Calculated properties

DFT-r2SCAN gives In₆Ni₃La (010) (Pmmn) (half a layer of In termination above half a layer of In, Ni, LaNiIn₂, Ni, 2 In, 2 In and Ni) an E_vac − EF of 3.96 eV.

DFT-r2SCAN predicts that Ga₃Rh₄Co (011) (Pmmm) (half a layer of CoRh termination above RhGa) has an E_vac − EF of 4.17 eV.

DFT-r2SCAN gives AgCa₂Si₃ (111) (Fmmm) (AgSi termination above 2 Ca) an E_vac − EF of 3.42 eV.

DFT-r2SCAN gives CuNiSb₂ (101̄1) (P3̄m1) (Ni termination above Sb) an E_vac − EF of 4.36 eV.

DFT-r2SCAN predicts that the (111) surface of Cu2MnIn (Fm-3m) (ending in Mn over Cu) has an E_vac − EF of 3.56 eV.

DFT-r2SCAN gives ordered Zr₀.₅Ti₀.₅N (001) (P4/mmm) (TiN termination above ZrN) an E_vac − EF of 3.03 eV.

DFT-r2SCAN gives the (10-10) surface of Sr2Mg17 (P63/mmc) (ending in 2 Mg over Sr2Mg2) an E_vac − EF of 3.05 eV.

DFT-r2SCAN predicts that Pd₂La₂AsPO₂ (001) (P4mm) (As termination above 2 Pd) has an E_vac − EF of 4.42 eV.

DFT-r2SCAN predicts that Pd₄LaSr (111) (F4̄3m) (half a layer of Sr termination above Pd) has an E_vac − EF of 3.29 eV.

DFT-r2SCAN predicts that the (211) surface of Mg4P6N12Se (I-43m) (ending in half a plane of N over N) has an E_vac − EF of 5.57 eV.

DFT-r2SCAN gives RhSmSi₃ (001) (I4mm) (Rh termination above 2 Si) an E_vac − EF of 4.47 eV.

DFT-r2SCAN gives Al₂Ta₃C (111) (P4₁32) (3 Al termination above 3 Ta) an E_vac − EF of 4.39 eV.

DFT-r2SCAN gives GaNiBi₂O₆ (0001) (R3) (Ga termination above 3 O) an E_vac − EF of 4.81 eV.

DFT-r2SCAN predicts that half-Heusler PtErSb (311) (Er termination above Sb) has an E_vac − EF of 2.94 eV.

DFT-r2SCAN predicts that Al₅CoMn₄ (100) (P4/mmm) (5 Al termination above Mn₄Co) has an E_vac − EF of 3.76 eV.

DFT-r2SCAN gives Rh₃LaSi₂ (010) (Imma) (LaRh termination above Si) an E_vac − EF of 3.62 eV.

DFT-r2SCAN predicts that the (111) surface of YCr2Al20 (Fd-3m) (ending in 3 Al over CrAl3) has an E_vac − EF of 4.39 eV.

DFT-r2SCAN predicts that Mo₅B₂P (110) (I4/mcm) (half a layer of Mo termination above Mo₂P₂) has an E_vac − EF of 4.15 eV.

DFT-r2SCAN gives Al₂Ru₂LaB (001) (P4/mmm) (half a layer of La termination above Al) an E_vac − EF of 2.45 eV.

DFT-r2SCAN predicts that Al₃RuZr₂ (0001) (P6₃/mmc) (3 Al termination above Zr) has an E_vac − EF of 4.67 eV.

DFT-r2SCAN predicts that the (100) surface of WMo3 (Fm-3m) (ending in WMo over 2 Mo) has an E_vac − EF of 3.92 eV.

DFT-r2SCAN gives Sn₂Cu₂La₃ (001) (Immm) (La termination above Sn) an E_vac − EF of 2.53 eV.

DFT-r2SCAN gives the (111) surface of ScMg2Ag (F-43m) (ending in half a plane of Mg over Sc) an E_vac − EF of 3.32 eV.

DFT-r2SCAN predicts that ordered Zr₂Ge₀.₅Si₀.₅ (001) (P4/mcc) (GeSi termination above 4 Zr) has an E_vac − EF of 4.81 eV.

DFT-r2SCAN gives Ga₃PdSr (110) (Cmcm) (Ga termination above 2 Ga) an E_vac − EF of 3.87 eV.

DFT-r2SCAN gives the (10-11) surface of Zr5AlSb3 (P63/mcm) (ending in Zr over Sb) an E_vac − EF of 3.54 eV.

DFT-r2SCAN predicts that SnAg₃ (101) (I4/mmm) (Ag termination above Sn) has an E_vac − EF of 4.22 eV.

DFT-r2SCAN predicts that Fe₃UB₂ (101̄0) (P6/mmm) (UFe termination above B) has an E_vac − EF of 3.90 eV.

DFT-r2SCAN gives the (0001) surface of Y10RhAl3 (P63/mmc) (ending in Y over 3 Y) an E_vac − EF of 3.12 eV.

DFT-r2SCAN predicts that Mo₃TaB₂C₂ (011) (Amm2) (B termination above B and Ta) has an E_vac − EF of 4.32 eV.

DFT-r2SCAN predicts that pyrite-type PdSb₂ (111) (3 Sb termination above Sb) has an E_vac − EF of 4.49 eV.

DFT-r2SCAN predicts that the (100) surface of Li2Sn5 (P4/mbm) (ending in Sn over Li) has an E_vac − EF of 3.98 eV.